HSE06 run on Cs3Y2(NH2)9 (R-3c) finished: calculated minimum direct band gap = 4.15 eV, calculated E_gap with SO coupling = 4.15 eV
r²SCAN+rVV10 run on Ra2MgP2 (Cmc21) finished: calculated minimum direct band gap = 1.13 eV, calculated E_gap with SO coupling = 1.11 eV
HSE06 run on Lu3TaO7 (C2221) finished: calculated minimum direct band gap = 5.19 eV, calculated E_gap with SO coupling = 5.00 eV, calculated direct gap E_g,dir with spin-orbit coupling included = 5.14 eV
HSE06 run on ZrTiPd2Sn2 (Pm) finished: calculated minimum direct band gap = 0.69 eV, calculated E_gap with SO coupling = 0.66 eV, calculated direct gap E_g,dir with spin-orbit coupling included = 0.66 eV
r²SCAN+U run on CaFeCmO4 (Cmc21) finished: calculated minimum direct band gap = 2.41 eV, calculated E_gap with SO coupling = 2.36 eV
HSE06 run on C4H14Br2N2 (P21/c) finished: calculated minimum direct band gap = 6.23 eV, calculated E_gap with SO coupling = 6.07 eV
HSE06 run on Na2Pa2PuSe6 (C2/m) finished: calculated minimum direct band gap = 0.42 eV
r²SCAN+U run on AcCrAsO6 (C2) finished: calculated minimum direct band gap = 1.16 eV, calculated E_gap with SO coupling = 1.15 eV
HSE06 run on Rb5BiO4F2 (Amm2) finished: calculated minimum direct band gap = 3.72 eV, calculated E_gap with SO coupling = 3.74 eV, calculated direct gap E_g,dir with spin-orbit coupling included = 3.74 eV
HSE06 run on Rb3MnBr5 (I4/mcm) finished: calculated minimum direct band gap = 4.95 eV
HSE06 run on Cs3YAc2O6 (C2/m) finished: calculated minimum direct band gap = 3.84 eV, calculated E_gap with SO coupling = 3.61 eV, calculated direct gap E_g,dir with spin-orbit coupling included = 3.61 eV
HSE06 run on Ba3GeI2 (Fddd) finished: calculated minimum direct band gap = 0.57 eV, calculated E_gap with SO coupling = 0.57 eV, calculated direct gap E_g,dir with spin-orbit coupling included = 0.57 eV
HSE06 run on Sr2EuFeO5 (Fmmm) finished: calculated minimum direct band gap = 2.20 eV
HSE06 run on NH4SnBr3 (R3) finished: calculated minimum direct band gap = 2.32 eV, calculated E_gap with SO coupling = 1.89 eV, calculated direct gap E_g,dir with spin-orbit coupling included = 2.05 eV
r2SCAN run on Li2TiSe3 (C2/m) finished: calculated minimum direct band gap = 0.82 eV
HSE06 run on Mn4O(PO4)2 (P21/c) finished: calculated minimum direct band gap = 4.12 eV